DFT results

Within GGA-PBEsol, polar orthorhombic HfO2 (space group Pca2_1) with 12.5% of the cations replaced by La and 12.5% by Nb (σ = 0, single SQS configuration, Hf24La4Nb4O64) (remark: not checked against measurements) is found to have a polycrystalline bulk modulus in the Hill approximation of 151 GPa and a modulus of rigidity (Hill average) of 82 GPa.

Within r²SCAN, Hf0.5Zr0.5O2 (polar orthorhombic, Pca2_1) co-doped with Al on 6.25% and Ge on 3.12% of cation sites, with charge-compensating vacancies on 1.56% of the O sublattice (σ = 0, single SQS configuration, Zr15Hf14Al2GeO63) (remark: not checked against measurements; uncertain, as one strain is very soft) is found to have a polycrystalline bulk modulus in the Hill approximation of 187 GPa and a modulus of rigidity (Hill average) of 81 GPa.

Within r2SCAN+rVV10, monoclinic (P21/c) Hf0.75Zr0.25O2 with uncompensated vacancies on 4.69% of the O sites (stress-free, one quasi-random Hf24Zr8O61 cell) (remark: not checked against measurements) is found to have a polycrystalline bulk modulus in the Hill approximation of 168 GPa and a modulus of rigidity (Hill average) of 97 GPa.

polar orthorhombic ZrO2 doped with 6.25% Y (cation-site basis) with both compensating (1.56%) and uncompensated (3.12%) vacancies on the O sites (σ = 0, single SQS configuration, Zr30Y2O61) was studied in HSE (remark: not checked against measurements), where its polycrystalline bulk modulus in the Hill approximation equals 197 GPa and its modulus of rigidity (Hill average) equals 97 GPa.

ZrO2 (polar orthorhombic, Pca2_1) co-doped with Y on 6.25% and Ti on 3.12% of cation sites, with charge-compensating vacancies on 1.56% of the O sublattice (σ = 0, single SQS configuration, Zr29Y2TiO63) was studied in r2SCAN+rVV10 (remark: not checked against measurements; uncertain, as one strain is very soft), where its polycrystalline bulk modulus in the Hill approximation equals 206 GPa and its modulus of rigidity (Hill average) equals 99 GPa.

Within HSE, La-doped polar orthorhombic HfO2 (Pca2₁) with La on 18.8% of cation sites and charge-compensating vacancies on 4.69% of O sites (σ = 0, single SQS configuration, Hf26La6O61) (remark: not checked against measurements; the polar phase is strongly distorted) is found to have a polycrystalline bulk modulus in the Hill approximation of 182 GPa and a modulus of rigidity (Hill average) of 84 GPa.

Dy-doped polar orthorhombic HfO2 (Pca2₁) with Dy on 12.5% of cation sites and charge-compensating vacancies on 3.12% of O sites (σ = 0, single SQS configuration, Hf28Dy4O62) was studied in GGA-PBEsol (remark: not checked against measurements), where its polycrystalline bulk modulus in the Hill approximation equals 202 GPa and its modulus of rigidity (Hill average) equals 86 GPa.

P42/nmc tetragonal Hf0.5Zr0.5O2, Pb on 6.25% of cation sites, compensating O vacancies on 3.12% of O sites (σ = 0, single SQS configuration, Hf15Zr15Pb2O62) was studied in r2SCAN+rVV10 (remark: not checked against measurements; the tetragonal cell is distorted, and is tetragonal only on average), where its polycrystalline bulk modulus in the Hill approximation equals 206 GPa and its modulus of rigidity (Hill average) equals 77 GPa.

polar orthorhombic (Pca21) Hf0.5Zr0.5O2 with Bi on 18.8% of the cation sites and compensating vacancies on 4.69% of the O sites (stress-free, one quasi-random Hf13Zr13Bi6O61 cell) was studied in GGA-PBEsol (remark: not checked against measurements; the polar phase is strongly distorted; uncertain, as one strain is very soft), where its polycrystalline bulk modulus in the Hill approximation equals 178 GPa and its modulus of rigidity (Hill average) equals 67 GPa.

Within LDA, Ba-doped polar orthorhombic Hf0.5Zr0.5O2 (Pca2₁) with Ba on 6.25% of cation sites and charge-compensating vacancies on 3.12% of O sites (σ = 0, single SQS configuration, Hf15Zr15Ba2O62) (remark: not checked against measurements) is found to have a polycrystalline bulk modulus in the Hill approximation of 195 GPa and a modulus of rigidity (Hill average) of 98 GPa.

P42/nmc tetragonal HfO2, Pb on 9.38% of cation sites, compensating O vacancies on 4.69% of O sites (σ = 0, single SQS configuration, Hf29Pb3O61) was studied in r2SCAN+rVV10 (remark: not checked against measurements; the tetragonal cell is distorted, and is tetragonal only on average), where its polycrystalline bulk modulus in the Hill approximation equals 181 GPa and its modulus of rigidity (Hill average) equals 52 GPa.

polar orthorhombic (Pca21) Hf0.5Zr0.5O2 with Ga on 12.5% of the cation sites and Ta on 12.5% of the cation sites (stress-free, one quasi-random Hf12Zr12Ga4Ta4O64 cell) was studied in r2SCAN+rVV10 (remark: not checked against measurements; uncertain, as one strain is very soft), where its polycrystalline bulk modulus in the Hill approximation equals 167 GPa and its modulus of rigidity (Hill average) equals 94 GPa.

Yb-doped polar orthorhombic ZrO2 (Pca2₁) with Yb on 6.25% of cation sites and charge-compensating vacancies on 1.56% of O sites (σ = 0, single SQS configuration, Zr30Yb2O63) was studied in r²SCAN (remark: not checked against measurements), where its polycrystalline bulk modulus in the Hill approximation equals 203 GPa and its modulus of rigidity (Hill average) equals 98 GPa.

Within GGA-PBEsol, the polar o-phase of HfO2 (Pca2_1) with Si substituting 3.12% of the cations and 1.56% of the O sites left vacant without charge compensation (σ = 0, single SQS configuration, Hf31SiO63) (remark: not checked against measurements) is found to have a polycrystalline bulk modulus in the Hill approximation of 213 GPa and a modulus of rigidity (Hill average) of 106 GPa.

Within r²SCAN, Yb-doped polar orthorhombic ZrO2 (Pca2₁) with Yb on 18.8% of cation sites and charge-compensating vacancies on 4.69% of O sites (σ = 0, single SQS configuration, Zr26Yb6O61) (remark: not checked against measurements; the polar phase is strongly distorted) is found to have a polycrystalline bulk modulus in the Hill approximation of 189 GPa and a modulus of rigidity (Hill average) of 82 GPa.

Within r²SCAN, Ni-doped polar orthorhombic Hf0.5Zr0.5O2 (Pca2₁) with Ni on 6.25% of cation sites and charge-compensating vacancies on 3.12% of O sites (σ = 0, single SQS configuration, Hf15Zr15Ni2O62) (remark: not checked against measurements) is found to have a polycrystalline bulk modulus in the Hill approximation of 204 GPa and a modulus of rigidity (Hill average) of 96 GPa.

Within r2SCAN+rVV10, Hf0.5Zr0.5O2:La,Ti (P21/c monoclinic), La on 6.25% and Ti on 3.12% of cation sites, compensating vacancies on 1.56% of O sites (σ = 0, single SQS configuration, Zr15Hf14La2TiO63) (remark: not checked against measurements) is found to have a polycrystalline bulk modulus in the Hill approximation of 164 GPa and a modulus of rigidity (Hill average) of 88 GPa.

Fe-doped polar orthorhombic ZrO2 (Pca2₁) with Fe on 18.8% of cation sites and charge-compensating vacancies on 4.69% of O sites (σ = 0, single SQS configuration, Zr26Fe6O61) was studied in HSE (remark: not checked against measurements), where its polycrystalline bulk modulus in the Hill approximation equals 146 GPa and its modulus of rigidity (Hill average) equals 71 GPa.

Yb-doped polar orthorhombic Hf0.5Zr0.5O2 (Pca2₁) with Yb on 12.5% of cation sites and charge-compensating vacancies on 3.12% of O sites (σ = 0, single SQS configuration, Hf14Zr14Yb4O62) was studied in GGA-PBEsol (remark: not checked against measurements), where its polycrystalline bulk modulus in the Hill approximation equals 205 GPa and its modulus of rigidity (Hill average) equals 87 GPa.

Within LDA, polar orthorhombic (Pca21) ZrO2 with Gd on 12.5% of the cation sites and Ta on 12.5% of the cation sites (stress-free, one quasi-random Zr24Gd4Ta4O64 cell) (remark: not checked against measurements; uncertain, as one strain is very soft) is found to have a polycrystalline bulk modulus in the Hill approximation of 211 GPa and a modulus of rigidity (Hill average) of 102 GPa.

Within r2SCAN+rVV10, (Y,Sc):Hf0.5Zr0.5O2, tetragonal P42/nmc, 3.12% Y plus 3.12% Sc cation-site substitution with compensating vacancies on 1.56% of O sites (σ = 0, single SQS configuration, Hf15Zr15YScO63) (remark: not checked against measurements) is found to have a polycrystalline bulk modulus in the Hill approximation of 193 GPa and a modulus of rigidity (Hill average) of 65 GPa.

polar orthorhombic (Pca21) HfO2 with Sc on 6.25% of the cation sites and Ta on 6.25% of the cation sites (stress-free, one quasi-random Hf28Sc2Ta2O64 cell) was studied in LDA (remark: not checked against measurements), where its polycrystalline bulk modulus in the Hill approximation equals 235 GPa and its modulus of rigidity (Hill average) equals 119 GPa.

Ni-doped polar orthorhombic ZrO2 (Pca2₁) with Ni on 6.25% of cation sites and charge-compensating vacancies on 3.12% of O sites (σ = 0, single SQS configuration, Zr30Ni2O62) was studied in GGA-PBEsol (remark: not checked against measurements), where its polycrystalline bulk modulus in the Hill approximation equals 194 GPa and its modulus of rigidity (Hill average) equals 85 GPa.

Pca2₁ HfO2 with 12.5% Ta on cation sites and 6.25% N on anion sites (σ = 0, single SQS configuration, Hf28Ta4O60N4) was studied in r²SCAN (remark: not checked against measurements), where its polycrystalline bulk modulus in the Hill approximation equals 224 GPa and its modulus of rigidity (Hill average) equals 119 GPa.